Computed values

## In-Zn-O in the amorphous phase (In:Zn at. ratio 2:1), metal with a share of the trapped electrons at an O vacancy (charge 0)
DFT (r2SCAN) results
remark: such values missed their lab check, which had only other elements; a learned potential made the glass; some sites may ionize in a larger cell; some sites aren't minima in HSE06; some sites include a lasting rearrangement of the glass
unsigned ¹¹⁵In QCC (C_Q), avg. of 34 In sites: 216 MHz
min abs(C_Q) for ¹¹⁵In over 34 sites where that atom is In: 98 MHz
upper end of the range of ¹¹⁵In C_Q magnitudes at 34 indium sites: 429 MHz
spread (1 s.d.) in the absolute value of the nuclear quadrupole coupling constant C_Q of ¹¹⁵In among 34 sites where the atom is indium: 77 MHz
site-averaged magnitude of C_Q for ¹¹⁵In coordinated to 3 O (9 sites): 249 MHz
site-averaged magnitude of C_Q for ¹¹⁵In coordinated to 4 O (22 sites): 214 MHz